Simulation summary

When MoO(CH$_{3}$)Cl$_{2}$* + H* → MoOCl$_{2}$* + CH$_{4}$* on Mo(110) is calculated with rev-vdW-DF2 (remark: this method puts whole depositions too far uphill; a bond is so stretched that an adsorbate may be little more than its pieces), the energy change of the surface reaction, each species adsorbed on its own is 0.41 eV. We ran ωB97M-V//r2SCAN+rVV10 on the reaction O-H* + Ti(NMe2)4 → O-Ti(NMe2)3* + HNMe2 (Ti(NMe2)4 = tetrakis(dimethylamido)titanium) at a full inhibitor layer of acetic acid (bound by AcOH + OH* → C2H3O2* + H2O; 3.4 per nm²) on amorphous SiO2 with 4.1 OH per nm² (1.45 nm² cell) (remark: not checked against measurements; one patch of a glass that a learned potential made; the slab has a lower form) and found that its reaction energy to the adsorbed products, relative to the separated reactants is -0.70 eV and its reaction energy between isolated reactants and isolated products is -0.55 eV.